formula & symmetry & functional & result \\
\hline
V7Rh6 & R-3m, No. 166 & DFT (r2SCAN) & largest spin moment within a sphere 1.71 μB \\
Li2RhAl & F-43m, No. 216 & DFT (r2SCAN) & shear modulus 40.1 GPa; Young's modulus 104 GPa; Poisson ratio 0.30; density 4.51 g/cm³; hydrostatic bulk modulus 86.8 GPa; universal anisotropy index 1.1 \\
Ti6ZnGa & Pm-3, No. 200 & DFT (r2SCAN) & elastic constant (C11) 230 GPa; elastic constant (C12) 59.8 GPa; elastic constant (C44) 68.9 GPa \\
Sr2GeSbTe5 & Cmc21, No. 36 & r2SCAN+rVV10 & states at the Fermi level per eV per atom of its element (Sr 4d) 0.052; states at the Fermi level per eV per atom of its element (Ge 4s) 0.34; states at the Fermi level per eV per atom of its element (Ge 4p) 0.077; states at the Fermi level per eV per atom of its element (Sb 5s) 0.016; states at the Fermi level per eV per atom of its element (Sb 5p) 0.095; states at the Fermi level per eV per atom of its element (Te 5s) 0.008 \\
CuMgScSe3 & P21/m, No. 11 & DFT (r2SCAN) & electrons per atom (filled shells, Cu 3d) 9.8; band centre from the valence band top (filled shells, Cu 3d) -2.53 eV; electrons per atom (filled shells, Sc 3d) 1.7; electrons per atom (filled shells, Se 4p) 5.0; band centre from the valence band top (filled shells, Se 4p) -3.31 eV \\
carobbiite (KF) & - & DFT (r2SCAN) & electrons per atom (filled shells, K 3p) 6.0; band centre from the valence band top (filled shells, K 3p) -9.65 eV; electrons per atom (filled shells, F 2p) 5.8; band centre from the valence band top (filled shells, F 2p) -0.27 eV \\
ZrV2P & Cmcm & DFT (r2SCAN) & shear modulus 110 GPa; Young's modulus 272 GPa; Poisson ratio 0.24; density 6.13 g/cm³; hydrostatic bulk modulus 175 GPa; universal anisotropy index 0.04 \\
La12Fe6In & Im-3, No. 204 & DFT (r2SCAN) & volume 29 Å³ per atom \\
CaHf5N6 & C2/m & DFT (r2SCAN) & permittivity at 633 nm (ε1) -10; permittivity at 633 nm (ε2) 2.1 \\
Sr2PrSbO6 & P21/c, No. 14 & DFT (r2SCAN) & electrons per atom (filled shells, Pr 5d) 1.3; band centre from the valence band top (filled shells, Pr 5d) -2.13 eV; electrons per atom (filled shells, Sb 5s) 0.7; band centre from the valence band top (filled shells, Sb 5s) -6.93 eV; electrons per atom (filled shells, Sb 5p) 1.1; band centre from the valence band top (filled shells, Sb 5p) -3.75 eV \\
Cs2Hg3Sn2S8 & P-1 & r2SCAN+rVV10 & hole mass (at 6° from a) 0.71 m_e; hole mass (at 18° from the normal to the ac plane) 3.1 m_e; hole mass (at 19° from c) 7.4 m_e \\
Hf6CoBi2 & P-62m & DFT (r2SCAN) & quadrupole coupling size (Bi) 48.5 MHz; highest NQR line (Bi) 8.08 MHz \\
CaCu6Ga12 & R-3m, No. 166 & DFT (r2SCAN) & states at the Fermi level 0.27 per eV per atom \\
Sc3Cu2Zn9 & Immm & DFT (r2SCAN) & plasma frequency 4.64 eV; rms Fermi velocity 5.13 ×10⁵ m/s; resistivity times mean free path 12.7 ×10⁻¹⁶ Ω m²; lowest plasma frequency 4.07 eV; highest plasma frequency 4.92 eV; resistivity times mean free path along best axis 11.1 ×10⁻¹⁶ Ω m² \\
SrPdInGa & R3m & DFT (r2SCAN) & mean Bader basin volume (Sr) 21.3 Å³; mean Bader basin volume (Pd) 26.0 Å³; mean Bader basin volume (In) 30.5 Å³; mean Bader basin volume (Ga) 21.7 Å³ \\
Ba2TmPaS6 & P21/c, No. 14 & r2SCAN+rVV10 shifted to the HSE06 gap & refractive index at 589 nm (at 15° from c) 2.52; refractive index at 589 nm (at 50° from a) 2.53; refractive index at 589 nm (along b) 2.53 \\